When orthorhombic Gd2O3 in Pnma, orthorhombic is calculated with derived from displacements and Berry phases for the dielectric response (r2SCAN), the average frequency ω_avg of the polar lattice vibrations is 201 cm⁻¹.

When V3MoO6 in R3 is calculated with derived from displacements and Berry phases for the dielectric response (r2SCAN+U), the average frequency ω_avg of the polar lattice vibrations is 366 cm⁻¹.

When CaFe3Ti4O12 in R3 is calculated with derived from displacements and Berry phases for the dielectric response (r2SCAN+U), the average frequency ω_avg of the polar lattice vibrations is 75 cm⁻¹.

When perovskite MnVO3 in Pnma, orthorhombic is calculated with derived from displacements and Berry phases for the dielectric response (r2SCAN+U), the average frequency ω_avg of the polar lattice vibrations is 129 cm⁻¹.

We ran derived from displacements and Berry phases for the dielectric response (r2SCAN) on orthorhombic Gd5Sc3O12 in I212121, orthorhombic and found that its average frequency ω_avg of the polar lattice vibrations is 263 cm⁻¹.

When NiTa2O6 in P321 is calculated with derived from displacements and Berry phases for the dielectric response (r2SCAN+U), the average frequency ω_avg of the polar lattice vibrations is 152 cm⁻¹.

When monoclinic Bi3Fe2GaO9 in Cc, monoclinic is calculated with derived from displacements and Berry phases for the dielectric response (r2SCAN+U), the average frequency ω_avg of the polar lattice vibrations is 137 cm⁻¹.

When orthorhombic CrO(OH) in Pmn21, orthorhombic is calculated with derived from displacements and Berry phases for the dielectric response (r2SCAN+U), the average frequency ω_avg of the polar lattice vibrations is 473 cm⁻¹.

We ran derived from displacements and Berry phases for the dielectric response (r2SCAN+U) on monoclinic CaGdTiMoO6 in P21, monoclinic and found that its average frequency ω_avg of the polar lattice vibrations is 170 cm⁻¹.

We ran derived from displacements and Berry phases for the dielectric response (r2SCAN+U) on rhombohedral LaBiFe2O6 in R3, rhombohedral and found that its average frequency ω_avg of the polar lattice vibrations is 120 cm⁻¹.

We ran derived from displacements and Berry phases for the dielectric response (r2SCAN) on hexagonal KRuO3 in P63/mmc, hexagonal and found that its average frequency ω_avg of the polar lattice vibrations is 318 cm⁻¹.

When triclinic Ca3Mn2W2O12 in P1, triclinic is calculated with derived from displacements and Berry phases for the dielectric response (r2SCAN+U), the average frequency ω_avg of the polar lattice vibrations is 228 cm⁻¹.

When orthorhombic Fe2TiO5 in Cmc21, orthorhombic is calculated with derived from displacements and Berry phases for the dielectric response (r2SCAN+U), the average frequency ω_avg of the polar lattice vibrations is 288 cm⁻¹.

When orthorhombic TiV2O6 in Pmn21, orthorhombic is calculated with derived from displacements and Berry phases for the dielectric response (r2SCAN+U), the average frequency ω_avg of the polar lattice vibrations is 250 cm⁻¹.

We ran derived from displacements and Berry phases for the dielectric response (r2SCAN+U) on orthoferrite YFeO3 and found that its average frequency ω_avg of the polar lattice vibrations is 235 cm⁻¹.

We ran derived from displacements and Berry phases for the dielectric response (r2SCAN) on Ti2RuO6 in P42/mnm and found that its average frequency ω_avg of the polar lattice vibrations is 163 cm⁻¹.

We ran derived from displacements and Berry phases for the dielectric response (r2SCAN) on orthorhombic CaMgMn2O4 in Pmn21, orthorhombic and found that its average frequency ω_avg of the polar lattice vibrations is 375 cm⁻¹.

When Ti2Ta3V3O16 in P1 is calculated with derived from displacements and Berry phases for the dielectric response (r2SCAN), the average frequency ω_avg of the polar lattice vibrations is 124 cm⁻¹.

We ran derived from displacements and Berry phases for the dielectric response (r2SCAN+U) on monoclinic GdTiMoO6 in P21/c, monoclinic and found that its average frequency ω_avg of the polar lattice vibrations is 174 cm⁻¹.

We ran derived from displacements and Berry phases for the dielectric response (r2SCAN+U) on orthorhombic perovskite ScVO3 and found that its average frequency ω_avg of the polar lattice vibrations is 238 cm⁻¹.

When γ-MnS is calculated with derived from displacements and Berry phases for the dielectric response (r2SCAN+rVV10), the average frequency ω_avg of the polar lattice vibrations is 290 cm⁻¹.

We ran derived from displacements and Berry phases for the dielectric response (r2SCAN+U) on rhombohedral NaBiFeTaO6 in R3, rhombohedral and found that its average frequency ω_avg of the polar lattice vibrations is 160 cm⁻¹.

We ran derived from displacements and Berry phases for the dielectric response (r2SCAN+U) on orthorhombic MgVO3 in Pnma, orthorhombic and found that its average frequency ω_avg of the polar lattice vibrations is 23 cm⁻¹.

We ran derived from displacements and Berry phases for the dielectric response (r2SCAN) on triclinic Ba3NbO6 in P1, triclinic and found that its average frequency ω_avg of the polar lattice vibrations is 114 cm⁻¹.